Simulation summary

PET-OMat-S (machine-learned potential) gives ordered Ge0.5SiSn0.5C [P3m1] (under biaxial strain of +1.5% in the (0001) plane) an energy relative to the unstrained cell of 4.758 meV/atom and a mean in-plane stress, positive in tension of 3.171 GPa.

r²SCAN gives gamma-CuBr (under biaxial strain of +1% in the (001) plane) an energy relative to the unstrained cell of 0.405 meV/atom and a mean in-plane stress, positive in tension of 0.297 GPa.